Computed values

| crystal | space group | theory | remark | enthalpy of formation [eV per atom] | lab value |
|---|---|---|---|---|---|
| B3N2P | I-4m2 | MACE-MPA-0+D3(BJ) (machine-learned potential) | doubtful: it relaxed to a cell whose proportions differ from the given one's by over 8% | -0.65 | - |
| In2Ni | I4/mcm | r2SCAN | - | -0.14 | - |
| RhIrAl2 | P4/mmm | MACE-MPA-0 (machine-learned potential) | - | -1.03 | - |
| rock-salt NbC | Fm-3m | r2SCAN | - | -0.69 | formation enthalpy = -140.6 kJ/mol (face-centred cubic) |
| AgCuI2 | I4/mcm | r2SCAN | - | 0.05 | - |
| L12 Pd3Sn | Pm-3m | LDA | - | -0.54 | - |
| Lu2VPO8 | I-4m2 | r2SCAN | doubtful: it includes the strain energy of another functional's geometry | -3.27 | - |
| TiAgMoAl5 | P4/mmm | PBE | doubtful: it includes the strain energy of another functional's geometry | -0.21 | - |